Calculated properties

* BaSr$_{2}$MgSi$_{2}$O$_{8}$ (No. 164): ensemble Monte Carlo (on r²SCAN's valleys corrected by HSE06) mean electron velocity over the first 50 nm of travel (E = 300 kV/cm) 1.006 10⁷ cm/s, electron drift velocity v$_{d}$ at E = 300 kV/cm 1.03 10⁷ cm/s
* zinc silicate-III (No. 62): ensemble Monte Carlo (on r²SCAN's valleys corrected by HSE06) mean electron velocity over the first 50 nm of travel (E = 300 kV/cm) 1.41 10⁷ cm/s, electron drift velocity v$_{d}$ at E = 300 kV/cm 1.46 10⁷ cm/s
* Y2Si2O7 (P21/m): ensemble Monte Carlo (on r²SCAN's valleys corrected by HSE06) mean electron velocity over the first 50 nm of travel (E = 300 kV/cm) 1.09 10⁷ cm/s, electron drift velocity v$_{d}$ at E = 300 kV/cm 1.12 10⁷ cm/s
* Sr$_{3}$GaN$_{3}$ (No. 176): ensemble Monte Carlo (on r²SCAN's valleys corrected by HSE06) mean electron velocity over the first 50 nm of travel (E = 300 kV/cm) 2.86 10⁷ cm/s, electron drift velocity v$_{d}$ at E = 300 kV/cm 1.35 10⁷ cm/s